Within rev-vdW-DF2, the ZrTiSe4(001) surface (space group P2/m, monoclinic) is found to have a work function of 5.6 eV.
the YHfRe3Os(10-10) surface (space group P6_3mc, hexagonal) was studied in r²SCAN, where its work function equals 3.4 eV.
Within r2SCAN+rVV10, the La3GeTe2(001) surface (space group I4/mmm, tetragonal) is found to have a work function of 3.1 eV.
the Ni7PdSi8(02-1) surface (space group P-1, triclinic) (NM calculation) was studied in r²SCAN, where its work function equals 4.9 eV.
the Mn3NiGe3(110) surface (space group Pnma, orthorhombic) was studied in r²SCAN, where its work function equals 4.4 eV.
The (001) surface of TaAu2 (space group P4/nmm) was studied in r²SCAN, where its work function equals 4.9 eV.
the LiScRh4Ga2(11-23) surface (space group R-3m, rhombohedral) was studied in r²SCAN, where its work function equals 3.9 eV.
Within r²SCAN, the (001) surface of ScIr5As (space group P4/mmm) is found to have a work function of 5.2 eV.
the TiAl3(118) surface (space group I4/mmm, tetragonal) was studied in r²SCAN, where its work function equals 4.3 eV.
The (11-2) surface of MnFe3Ga (space group P21/m) was studied in r²SCAN, where its work function equals 3.8 eV.
the Hf5BSb3(21-30) surface (space group P6_3/mcm, hexagonal) was studied in r²SCAN, where its work function equals 4.2 eV.
the Hf2Zr5B4N4(10-17) surface (space group R-3m, rhombohedral) was studied in r²SCAN, where its work function equals 3.3 eV.